Simulation summary

thermal atomic layer deposition of CoSi from CoCl2 followed by SiH2I2 on the mixed Co/Si-terminated CoSi(100) surface, doses: 10 Pa for 2 s then 100 Pa for 10 s, with 5 s purges | a mean-field microkinetic model on r2SCAN+rVV10//rev-vdW-DF2 (worse than guessing on published processes) (remark: this model missed its lab check; growth from the precursor alone may be false; some by-products' volatility is assumed; the slab's lower magnetic state isn't used; self-limited growth, off the film's composition) | net Co growth per cycle (200 °C): 0.21 atoms/nm² | net Si growth per cycle (200 °C): 0.42 atoms/nm² | net Co growth per cycle (300 °C): 8.6 atoms/nm² | net Si growth per cycle (300 °C): 17 atoms/nm²
thermal ALD of CoSi2 on Si-terminated CoSi2(111) from CoCp(CO)2, then Si2H6, doses: 10 Pa for 2 s then 100 Pa for 10 s, with 5 s purges | a mean-field microkinetic model on optB88-vdW//rev-vdW-DF2 (worse than guessing on published processes) (remark: this model missed its lab check; growth from the precursor alone may be false; the model has no sink for the precursor's carbon, so any that stays limits growth; no growth of CoSi2, with solid SiC favoured; that may be false, as this functional puts deposition too far uphill) | net Co growth per cycle (100 °C): 0.00 atoms/nm² | net Si growth per cycle (100 °C): 0.00 atoms/nm²